[PBEsol] Mo2Au2CO2 (space group R-3m, no. 166): calculated band gap = 0.00 eV
[r2SCAN] LiYZr15O30 (space group P1): calculated band gap = 1.13 eV
[r2SCAN] AlPaBr8 (space group P1, no. 1): calculated band gap = 2.13 eV
[HSE06] Mg7Sn8GeF48 (space group R-3, no. 148): calculated band gap = 4.64 eV